Calculated properties

- CaBiTe4 (P-3m1): r²SCAN volumetric mass density 6.02 g cm⁻³, signed distance to the hull of all other phases (positive above) 41 meV atom⁻¹, cohesive energy Ec 2.95 eV per atom
- ZnBe4Te4Se (R3m): HSE06 computed energy band gap 2.78 eV